Simulation summary

ZrSb (Cmcm, orthorhombic); r2SCAN meta-GGA; theoretical density 7.44 g/cm^3; formation energy ΔEcp relative to the most competing phases -47 meV per atom; atomisation energy per atom 4.93 eV per atom; density of states at the Fermi level 0.63 per eV per atom
YMn4Al8 (I4/mmm, tetragonal); r2SCAN meta-GGA; theoretical density 4.33 g/cm^3; formation energy ΔEcp relative to the most competing phases -9 meV per atom; atomisation energy per atom 3.89 eV per atom; density of states at the Fermi level 0.30 per eV per atom
Sr6La2Bi3Sb3 (C2); r2SCAN meta-GGA; theoretical density 5.92 g/cm^3; formation energy ΔEcp relative to the most competing phases 2 meV per atom; atomisation energy per atom 3.64 eV per atom
ScPd2Zn (I4/mmm, tetragonal); r2SCAN meta-GGA; theoretical density 8.60 g/cm^3; formation energy ΔEcp relative to the most competing phases -11 meV per atom; atomisation energy per atom 4.23 eV per atom; density of states at the Fermi level 0.37 per eV per atom
AgBi5Nb4O18 (Cm, monoclinic); r2SCAN meta-GGA; theoretical density 7.87 g/cm^3; formation energy ΔEcp relative to the most competing phases 10 meV per atom; atomisation energy per atom 5.35 eV per atom
Ca2AlSnSi2O9F (P1); r2SCAN meta-GGA; theoretical density 4.00 g/cm^3; formation energy ΔEcp relative to the most competing phases 40 meV per atom; atomisation energy per atom 5.99 eV per atom
Sc3CO2 (Immm, orthorhombic); r²SCAN+rVV10; theoretical density 4.31 g/cm^3; formation energy ΔEcp relative to the most competing phases -46 meV per atom; atomisation energy per atom 6.96 eV per atom; density of states at the Fermi level 0.22 per eV per atom
Ti4AlBi2 (I4/mcm, tetragonal); DFT (PBEsol); theoretical density 7.76 g/cm^3; formation energy ΔEcp relative to the most competing phases 27 meV per atom; density of states at the Fermi level 1.42 per eV per atom
Mo2Ir2PtB5 (Amm2, orthorhombic); r2SCAN meta-GGA; theoretical density 12.58 g/cm^3; formation energy ΔEcp relative to the most competing phases 217 meV per atom; atomisation energy per atom 6.39 eV per atom; density of states at the Fermi level 0.30 per eV per atom
Ba2Ag2Te3 (C2/m, monoclinic); r²SCAN+rVV10; theoretical density 6.27 g/cm^3; formation energy ΔEcp relative to the most competing phases 32 meV per atom; atomisation energy per atom 3.84 eV per atom
ZrSnTe4 (Cmc21); rev-vdW-DF2; theoretical density 6.30 g/cm^3; formation energy ΔEcp relative to the most competing phases 37 meV per atom
Gd2BiI2 (P-3m1, trigonal); r²SCAN+rVV10; theoretical density 7.17 g/cm^3; formation energy ΔEcp relative to the most competing phases 15 meV per atom; atomisation energy per atom 4.15 eV per atom; density of states at the Fermi level 0.39 per eV per atom